DFT results

According to r2SCAN+rVV10, a film of Zr(0001) on O-terminated PtCoO2(01−11) (delafossite type) has a separation between the metal and substrate slabs of 1.07 angstrom.
At the r2SCAN+rVV10 level, a film of Os(0001) on ZrO2(111) (baddeleyite structure) shows a separation between the metal and substrate slabs of 1.74 angstrom.
At the r2SCAN+rVV10 level, a film of Au(001) on SnO2(101) (rutile type) shows a separation between the metal and substrate slabs of 1.94 angstrom.
At the r2SCAN+rVV10 level, a film of Ni(111) on MgO(110) (rock salt type) shows a separation between the metal and substrate slabs of 2.11 angstrom.
At the r2SCAN+rVV10 level, Co(0001) on Si3N4(10−10) (β-silicon nitride structure) shows a separation between the metal and substrate slabs of 1.80 angstrom.
According to r2SCAN+rVV10, Al(111) on NbC(001) (rock salt structure) has a separation between the metal and substrate slabs of 2.32 angstrom.
At the r2SCAN+rVV10 level, Pd(001) on LaGaO3(100) (orthorhombic perovskite structure) shows a separation between the metal and substrate slabs of 1.69 angstrom.
At the r2SCAN+rVV10 level, a film of Ca(111) on OsB2(110) (ruthenium diboride type) shows a separation between the metal and substrate slabs of 2.00 angstrom.
According to r2SCAN+rVV10, a film of Cu3Au(111) on SrF2(111) (fluorite type) has a separation between the metal and substrate slabs of 2.37 angstrom.
According to r2SCAN+rVV10, a film of Ti(0001) on Si2N2O(010) (sinoite type) has a separation between the metal and substrate slabs of 1.58 angstrom.
At the r2SCAN+rVV10 level, a film of Rh(001) on AlF3(01−12) (rhombohedral trifluoride type) shows a separation between the metal and substrate slabs of 1.96 angstrom.
According to r2SCAN+rVV10, a film of Hf(0001) on NaCl(110) (rock salt type) has a separation between the metal and substrate slabs of 2.28 angstrom.
According to r2SCAN+rVV10, a film of Co(0001) on ZrO2(001) (tetragonal zirconia structure) has a separation between the metal and substrate slabs of 1.60 angstrom.
At the r2SCAN+rVV10 level, a film of Cd(0001) on HfO2(−111) (baddeleyite structure) shows a separation between the metal and substrate slabs of 2.46 angstrom.
At the r2SCAN+rVV10 level, a film of Pt(111) on Ta2O5(110) (B-type pentoxide type) shows a separation between the metal and substrate slabs of 2.14 angstrom.
At the r2SCAN+rVV10 level, Cr(110) on Ga2O3(11−20) (corundum structure) shows a separation between the metal and substrate slabs of 1.09 angstrom.
According to r2SCAN+rVV10, a film of Bi(0001) on GaN(10−10) (wurtzite type) has a separation between the metal and substrate slabs of 2.56 angstrom.
According to r2SCAN+rVV10, Ir(111) on TiO2(101) (rutile structure) has a separation between the metal and substrate slabs of 1.75 angstrom.
At the r2SCAN+rVV10 level, Ta(110) on LiYF4(112) (scheelite structure) shows a separation between the metal and substrate slabs of 2.02 angstrom.
At the r2SCAN+rVV10 level, a film of Co(0001) on NaCl(110) (rock salt type) shows a separation between the metal and substrate slabs of 2.43 angstrom.
At the r2SCAN+rVV10 level, a film of Ni(001) on BaWO4(001) (scheelite type) shows a separation between the metal and substrate slabs of 1.66 angstrom.
At the r2SCAN+rVV10 level, a film of K(110) on SrO-terminated SrTiO3(001) (cubic perovskite type) shows a separation between the metal and substrate slabs of 2.67 angstrom.
At the r2SCAN+rVV10 level, a film of Zn(0001) on C(110) (diamond structure) shows a separation between the metal and substrate slabs of 2.20 angstrom.
At the r2SCAN+rVV10 level, a film of Ru(0001) on Ta2O5(100) (B-type pentoxide type) shows a separation between the metal and substrate slabs of 1.93 angstrom.
According to r2SCAN+rVV10, Rh(111) on MoB(110) (α-MoB structure) has a separation between the metal and substrate slabs of 1.67 angstrom.
According to r2SCAN+rVV10, a film of Ta(110) on W-terminated WC(0001) (tungsten carbide type) has a separation between the metal and substrate slabs of 2.38 angstrom.
At the r2SCAN+rVV10 level, a film of W(110) on LiYF4(112) (scheelite type) shows a separation between the metal and substrate slabs of 2.04 angstrom.
According to r2SCAN+rVV10, Ti(0001) on KCl(110) (rock salt structure) has a separation between the metal and substrate slabs of 1.98 angstrom.
At the r2SCAN+rVV10 level, a film of Cr(110) on WB(112) (α-MoB type) shows a separation between the metal and substrate slabs of 1.60 angstrom.
At the r2SCAN+rVV10 level, a film of Co(0001) on GaN(10−10) (wurtzite type) shows a separation between the metal and substrate slabs of 1.92 angstrom.
According to r2SCAN+rVV10, a film of Ta(110) on TaN(001) (rock salt structure) has a separation between the metal and substrate slabs of 2.25 angstrom.
According to r2SCAN+rVV10, a film of CuPd(110) on AlN(10−10) (wurtzite type) has a separation between the metal and substrate slabs of 2.06 angstrom.